Calculated properties

Compound  Symmetry  Case  Functional  Remark  Result
gas-phase reaction SiH3(OEt) → SiH3(OH) + C2H4  -  -  transition-state theory on ωB97M-V//PBE0-D3(BJ)  not checked against measurements  log10 k∞ (s⁻¹) at 200 °C -15.5; log10 k∞ (s⁻¹) at 300 °C -10.4; log10 k∞ (s⁻¹) at 400 °C -6.8
Cd-doped GaAs (F-43m, 6.25% of Ga sites substituted, 1.4×10²¹ cm⁻³)  -  periodic array of neutral dopants, at the undoped r2SCAN lattice  DFT (r2SCAN)  not checked against measurements  Δ(E_VBM − E_F) on switching on spin-orbit coupling for the pristine host in the rigid-band approximation (RBA) at the same p-type carrier density 0.102 eV
the first intermediate in the aqueous cleavage of the Si-N bond of SiF-NH at a corner of the cage Si4(NH)6, whose other corners bear H (a cluster model of silicon nitride) by HF2⁻  -  3 further explicit waters, etchant at 1 mol/L, associative path; at this point: adduct  B3LYP-D4/C-PCM  -  Si–N distance to the leaving group 1.754 Å
Nb5Ge3B  P6_3/mcm, #193  r2SCAN structure  DFT (r2SCAN)  -  v_F (Fermi-surface average) 4.08 ×10⁵ m/s
Lu3Ge4  Cmcm, #63  r2SCAN structure, axes a < b < c  DFT-PBEsol  -  specific Sharvin conductance, (001) plane 0.297 ×10¹⁵ S/m²; specific Sharvin conductance, (100) plane 0.327 ×10¹⁵ S/m²; specific Sharvin conductance, (010) plane 0.257 ×10¹⁵ S/m²; specific Sharvin conductance, (110) plane 0.319 ×10¹⁵ S/m²; specific Sharvin conductance, (101) plane 0.326 ×10¹⁵ S/m²; specific Sharvin conductance, (011) plane 0.259 ×10¹⁵ S/m²
free pair of neutral beryllium and selenium atoms  -  lowest electronic state found, classical scattering by the repulsive part of the potential, by centre-of-mass energy  scalar-relativistic LDA  not checked against measurements  elastic momentum-transfer cross section Q_m at 100 eV 2.01 Å²; elastic momentum-transfer cross section Q_m at 300 eV 1.05 Å²; elastic momentum-transfer cross section Q_m at 1000 eV 0.455 Å²; elastic momentum-transfer cross section Q_m at 3000 eV 0.174 Å²
reaction Ta(N(CH3)2)5(NH2)* → Ta(N(CH3)2)4(NH2)* + N(CH3)2* on N-terminated ε-TaN(10-11)  -  -  optB88-vdW//rev-vdW-DF2  the same calculation in rev-vdW-DF2 missed its lab check  E_TS − E_IS, with the adsorbed reactant as initial state 0.20 eV
Hf0.75Zr0.25O2 with the monoclinic P21/c structure, Ba acceptors on 3.12% of the cation sublattice, O-site vacancies (1.56%) providing charge compensation  -  stress-free, one quasi-random Hf23Zr8BaO63 cell  DFT-PBEsol  -  direction-averaged clamped-strain static permittivity 19.2; lowest eigenvalue of the clamped static dielectric tensor 15.9; intermediate principal static dielectric constant (strain-clamped) 20.4; largest eigenvalue of the static dielectric tensor at fixed strain 21.4
second intermediate in the aqueous cleavage of the Si-N bond of Si(NHSiH3)2(OH)-NHSiH3 (a cluster model of silicon nitride) by water (helped by H2PO4⁻)  -  3 further explicit waters, etchant at 1 mol/L, associative path; at this point: adduct  B3LYP-D4/C-PCM  -  Si–N distance to the leaving group 2.152 Å
1,3-dimethylimidazol-2-ylidene adsorbed on hydroxylated monoclinic ZrO2(-111), with 4.5 bridging OH per nm²  -  coverage 0.75 per nm², intact  RPBE-D3//r2SCAN+rVV10  not checked against measurements; a bond of the surface opens  E_ad (negative values indicate attraction to the surface) -1.52 eV
V_O near the a-HfO2/a-InGaZnO4 interface  -  2.7 Å into the amorphous InGaZnO4 from interface 1, at a site bonded to 1 Ga + 1 In + 1 Zn, Fermi level at the VBM of amorphous InGaZnO4, against O2 molecules  hybrid DFT (HSE06)  one site in one model; not checked against measurements  formation energy, charge state +1 0.54 eV; formation energy, charge state 0 3.00 eV
TiN(111), with a full layer of O in the places of the next N, and H on one O in three  -  reaction O-H* + HfCl4 → O-HfCl3* + HCl at a full inhibitor layer of trimethoxy(propyl)silane (bound by Si(nPr)(OMe)3 + H* → SiC5H13O2* + CH4O; 1.8 per nm²), 1.62 nm² cell  rev-vdW-DF2//r2SCAN+rVV10  not checked against measurements; other bonds change too  reaction energy with the products still adsorbed, referenced to the separated reactants 0.02 eV
the reaction Ti(N(CH3)2)3Cp(g) + 8 Al(CH3)2Cl(g) + 9/2 H2(g) → Al3Ti(s) + AlCp(g) + 4 Al(CH3)Cl2(g) + 3 CH3NCH2(g) + 12 CH4(g)  -  -  r2SCAN+rVV10//rev-vdW-DF2  this method missed its lab check, putting depositions too far uphill  E_elec(products) − E_elec(reactants) -2.20 eV; Gibbs free energy of reaction at 200 °C and 1 bar partial pressure of each gas -4.80 eV; Gibbs free energy of reaction at 300 °C and 1 bar partial pressure of each gas -5.42 eV; Gibbs free energy of reaction at 400 °C and 1 bar partial pressure of each gas -6.01 eV
the gas-phase ion-pair formation e⁻ + SiMe2F2 → SiMeF2⁺ + CH3⁻ + e⁻  -  -  r2SCAN-D4//ωB97X-D3(BJ)  not checked against measurements  thermodynamic threshold (T = 0 K) 11.78 eV
CH3CH(CH3)OH on Ni(111)  -  -  detailed balance with unit sticking on rev-vdW-DF2  this method missed its lab check on binding energies  lg(k_des/s⁻¹) at T = 200 °C 9.5; lg(k_des/s⁻¹) at T = 300 °C 10.7; lg(k_des/s⁻¹) at T = 400 °C 11.5
α-cristobalite SiO2(101) with 4.9 single silanols per nm²  -  Zn atom (bonded to 2 Cl, and to 2 O of the surface) of intact adsorbed ZnCl2, coverage 0.61 per nm²  HSE06 ΔSCF on r2SCAN+rVV10 geometries  not checked against measurements  ΔBE(Zn 2p3/2) vs. gas-phase ZnCl2 (reference Zn bonded to 2 Cl) -2.41 eV
aqueous cleavage of the Si-N bond of Si(NH2)2-NH in the ring Si(NH2)2NH(SiH2NH)2 (a cluster model of silicon nitride) by HF with H3O⁺  -  3 further explicit waters, etchant at 1 mol/L, its parts already together, an alternative to the lowest path found, associative path  r2SCAN-D4/SMD//B3LYP-D4  this method missed its lab check; ωB97M-V's Si-N barriers are far below those from measured etch rates  maximum Gibbs energy rise from the reactants or any minimum to a later transition state at 25 °C 28.0 kJ mol⁻¹
the gas-phase dissociative electron attachment e⁻ + CuCl(CNMe) → CuCl⁻ + CNMe  -  CNMe: methyl isocyanide  r2SCAN-D4//ωB97X-D3(BJ)  not checked against measurements  thermodynamic threshold (T = 0 K) 1.11 eV
non-crystalline In–Ga–Zn oxide with [In]:[Ga]:[Zn] = 1:2:1  -  O atom (bonded to 2 In and 1 Ga; 3.16 Å from the defect) at an O vacancy (charge 0; the missing O was bonded to 2 Ga and 1 Zn; nearest metals Zn at 1.6 Å, Ga at 1.6 Å, Ga at 1.6 Å, Ga at 3.1 Å and Ga at 3.3 Å)  HSE06 on r2SCAN geometries  such values missed their lab check; a learned potential made the glass; the sign means little, as η is near 1  ¹⁷O quadrupole coupling constant (C_Q) 4.36 MHz
corundum (Al2O3)  -  oxygen–carbon complex (O_i–C_Al), charge +2, spin 1/2, about C1 symmetry, nucleus: Al with 6 O at 1.79 to 2.10 Å, 1.93 Å from the atom with the most spin  hybrid DFT (HSE06)  the isotropic part lacks core polarization  aluminum-27 A-tensor principal value closest to zero -12.2 MHz; ²⁷Al principal hyperfine constant A_ii (middle in magnitude) -15.1 MHz; largest-magnitude principal value of the ²⁷Al hyperfine tensor -15.3 MHz
a-In2O3  -  H atom (neighbours In at 1.86 Å (which has 5 O), In at 1.87 Å (5 O); nearest O at 2.40 and 2.54 Å) at interstitial H (charge -1; as H on metal; nearest metals In at 1.9 Å, In at 1.9 Å, In at 2.7 Å, In at 2.7 Å and In at 3.4 Å)  DFT (r2SCAN)  such values missed their lab check, which had only other elements; a learned potential made the glass; usually not the lowest form at this charge; includes a lasting rearrangement of the glass  ²H C_Q 0.072 MHz; η_Q 0.09
amorphous InGaZnO4 (cooled at 270 K/ps)  -  Ga atom (bonded to 4 O; 3.14 Å from the defect) at interstitial H (charge +1; as a hydroxyl; nearest metals Zn at 2.6 Å, Zn at 2.6 Å, Zn at 2.7 Å, In at 2.9 Å and Ga at 3.1 Å)  HSE06 on r2SCAN geometries  such values missed their lab check; a learned potential made the glass  C_Q(⁷¹Ga) -25.1 MHz
layered hexagonal (held flat) GaN with Lu on 8.33% of the cation sites  -  stress-free, one quasi-random Ga44Lu4N48 cell  r2SCAN+rVV10  not checked against measurements  total energy difference with respect to the wurtzite phase 415.9 meV per formula unit
otherwise bare (001) surface of tetragonal β-Mo2N-type W2N with adsorbed SiCl4  -  coverage 0.68 per nm², reacted: split into Si (on W) and 4 × Cl (on W), 4 Si-Cl bonds opened  vdW-DF2  the same calculation in r2SCAN+rVV10 missed its lab check; the clean slab has a lower form in this method; the surface is metastable, as it has a lower form; other products may be lower  reaction energy for chemisorption from the gas, with reaction at the surface (negative = exothermic) -5.17 eV